* GaAl2N3 (space group Imm2): PBEsol cell volume per atom 10.8 Å^3/atom
* Ge2Al2Se5 (space group P-3m1): rVV10 cell volume per atom 22.9 Å^3/atom
* HfTa2TiO8 (space group Cmm2): SevenNet-l3i5 (machine-learned potential) cell volume per atom 12.0 Å^3/atom
* NaLiGaH2 (space group I4mm): PBE cell volume per atom 13.0 Å^3/atom